DFT results

## a Ge dangling bond (backed by two Si and one Ge) near the interface of SiO2 on relaxed Si0.25Ge0.75(001), 0.9 Å into the Si0.25Ge0.75 from interface 1, total charge 0, reaction: Ge-H + H2O → Ge-OH + H2
r2SCAN+rVV10 + transition-state theory with a kT/h prefactor results
remark: one path at one site in one model; an end point may not be fully relaxed; the products have a lower arrangement; not checked against measurements
base-10 logarithm of the reverse rate constant (s⁻¹) including zero-point energy at 125 °C: 0.7
base-10 logarithm of the reverse rate constant (s⁻¹) including zero-point energy at 400 °C: 5.9

## vacant O site near the interface of SiO2 on the (001) surface of Si0.75Ge0.25 strained to Si, 5.7 Å into the amorphous SiO2 from interface 1, total charge 0, reaction: Si-Si + a free H atom → Si• + H-Si, or a bridge of H
HSE06 + transition-state theory with a kT/h prefactor results
remark: one path at one site in one model; may include a change elsewhere in the stack; not checked against measurements
base-10 logarithm of the reverse rate constant (s⁻¹) including zero-point energy at 125 °C: -7.1
base-10 logarithm of the reverse rate constant (s⁻¹) including zero-point energy at 400 °C: 1.3

## an In dangling bond (backed by two P and one O) near the interface of Al2O3 on In-terminated InP(001), 0.4 Å into the InP from interface 2, the lower cation-terminated (001) face of InP against Al2O3, total charge 0, reaction: In-H + H′2 → In-H′ + HH′
RPBE + transition-state theory with a kT/h prefactor results
remark: one path at one site in one model; the products have a lower arrangement; not checked against measurements
base-10 logarithm of the reverse rate constant (s⁻¹) including zero-point energy at 125 °C: 8.7
base-10 logarithm of the reverse rate constant (s⁻¹) including zero-point energy at 400 °C: 10.7

## dangling bond of Ge3≡Ge• type near the Ge(001)/SiO2 interface, 1.1 Å into the Ge from interface 2, total charge 0, reaction: Ge-H → bare Ge + H in a nearby bond
HSE06 + transition-state theory with a kT/h prefactor results
remark: one path at one site in one model; the products have a lower arrangement; not checked against measurements
base-10 logarithm of the reverse rate constant (s⁻¹) including zero-point energy at 125 °C: 6.1
base-10 logarithm of the reverse rate constant (s⁻¹) including zero-point energy at 400 °C: 9.1

## an O vacancy near the interface of amorphous Al2O3 on amorphous SiO2, 6.1 Å into the amorphous SiO2 from interface 1, total charge 0, reaction: among the atoms of Si-Si + a free H atom, a step that forms Si-H
LC-ωPBE + transition-state theory with a kT/h prefactor results
remark: one path at one site in one model; a more direct path may be much lower; not checked against measurements
base-10 logarithm of the reverse rate constant (s⁻¹) including zero-point energy at 125 °C: -29.9
base-10 logarithm of the reverse rate constant (s⁻¹) including zero-point energy at 400 °C: -12.2

## normal Al–O bond near the Al2O3/Si interface on the (001) face, 1.8 Å into the amorphous Al2O3 from interface 1, the upper (001) face of Si against Al2O3, total charge 0, reaction: Al-O + H2O → Al-OH + H-O
r2SCAN + transition-state theory with a kT/h prefactor results
remark: one path at one site in one model; an end point may not be fully relaxed; more than one step, with one saddle converged; not checked against measurements
base-10 logarithm of the reverse rate constant (s⁻¹) including zero-point energy at 125 °C: 1.7
base-10 logarithm of the reverse rate constant (s⁻¹) including zero-point energy at 400 °C: 6.5